hexagonal Ti₅Ru (P6₃/mmc) by DFT (PBEsol) -> ΔEf -0.2 eV per atom
BaCoSi2 (Pmmn) by DFT-LDA (remark: doubtful: it includes the strain energy of another functional's geometry) -> ΔEf -0.6 eV per atom
trigonal BaInSnH (P3m1) by PBEsol+D3 (remark: doubtful: it includes the strain energy of another functional's geometry) -> ΔEf -0.5 eV per atom
monoclinic BeZnCd₄Te₆ (Cm) by AM05 (remark: doubtful: it includes the strain energy of another functional's geometry) -> ΔEf -0.4 eV per atom
monoclinic ordered MgGa₀.₅AlIn₀.₅O₄ (Cm) by LAK (remark: doubtful: it includes the strain energy of another functional's geometry) -> ΔEf -2.8 eV per atom
monoclinic ordered Zr₀.₅Ti₂.₅Pt₂Ni (Pm) by HSE06 hybrid DFT (remark: doubtful: it includes the strain energy of another functional's geometry) -> ΔEf -0.8 eV per atom
tetragonal ordered Rb₀.₈K₀.₂I (I4/mmm) by vdW-DF-cx (remark: doubtful: it includes the strain energy of another functional's geometry) -> ΔEf -1.8 eV per atom
AuCu2 (I4/mmm) by MACE-MPA-0 (machine-learned potential) -> ΔEf 0.0 eV per atom
tetragonal MnCu₄S₅ (I4̄) by vdW-DF2 (remark: doubtful: it includes the strain energy of another functional's geometry) -> ΔEf -0.4 eV per atom
InI2 (Pnna) by r2SCAN+SOC (remark: doubtful: it includes the strain energy of another functional's geometry) -> ΔEf -0.8 eV per atom
RuP3 (P-1) by r2SCAN+D3(BJ) -> ΔEf -0.6 eV per atom
orthorhombic ordered ZnGa₁.₅Al₁.₅ (Immm) by DFT (PBEsol) -> ΔEf 0.0 eV per atom